Simulation summary

According to DFT (PBEsol), a (1 0 1)-oriented surface of TaNbC₂ (I4₁/amd, #141) (4.0 Å slab) has a surface energy σ of 2.63 J/m².

According to DFT (PBEsol), the (110) surface of NbRh (Pmma) (5.1 Å film) has a surface energy σ of 2.78 J/m².

According to MACE-MPA-0 (machine-learned potential), a (0 1 0)-oriented surface of TaNbP₂ (Pc, #7) (4.7 Å slab) has a surface energy σ of 1.87 J/m².

According to DFT (r2SCAN), a (1 0 0)-oriented surface of MgPtIn₄ (I4/mcm, #140) (6.9 Å slab) (remark: doubtful: it includes the strain energy of another functional's geometry) has a surface energy σ of 0.65 J/m².

According to PET-OMAD-S (machine-learned potential), a (1 0 0)-oriented surface of Hf₂Al (I4/mcm, #140) (13.5 Å slab) has a surface energy σ of 2.09 J/m².

According to MACE-MPA-0 (machine-learned potential), the (11-20) surface of Ti2Ta2Ru3Cu (R3m) (4.4 Å film) has a surface energy σ of 1.89 J/m².

According to DFT (PBEsol), the (001) surface of RuP3 (P-1) (18.1 Å film) has a surface energy σ of 1.95 J/m².

At the hybrid DFT (HSE06) level, the (11-20) surface of Hf2GeN (P63/mmc) (6.4 Å film) (remark: doubtful: it includes the strain energy of another functional's geometry) shows a surface energy σ of 1.75 J/m².

According to DFT (r2SCAN), a (112̄0)-oriented surface of YScCSe (R3m, #160) (8.9 Å slab) has a surface energy σ of 1.35 J/m².

According to WC, a (112̄0)-oriented surface of SrAuAs (P6̄m2, #187) (4.4 Å slab) (remark: doubtful: it includes the strain energy of another functional's geometry) has a surface energy σ of 0.99 J/m².

According to CHGNet 0.3.0 (machine-learned potential), a (0 1 0)-oriented surface of PuOsB₄ (Cmmm, #65) (9.4 Å slab) (remark: not the ground state) has a surface energy σ of 1.31 J/m².

At the hybrid DFT (HSE06) level, the (010) surface of Cr2Ag2SbS6 (C2/m) (5.4 Å film) shows a surface energy σ of 0.59 J/m².

According to HSEsol, the (100) surface of AgCo2NiF8 (Cmmm) (9.9 Å film) (remark: not the ground state; doubtful: it includes the strain energy of another functional's geometry) has a surface energy σ of 0.58 J/m².

At the DFT (r2SCAN) level, a (1 1 0)-oriented surface of Ti₃Rh₂Pd (P4/mmm, #123) (6.1 Å slab) shows a surface energy σ of 1.89 J/m².

According to r2SCAN+rVV10, the (10-11) surface of RaAs2O6 (P-31m) (7.0 Å film) has a surface energy σ of 0.54 J/m².

At the hybrid DFT (HSE06) level, a (1 1 0)-oriented surface of ScNi₂Zn (P4/mmm, #123) (6.6 Å slab) (remark: doubtful: it includes the strain energy of another functional's geometry) shows a surface energy σ of 1.37 J/m².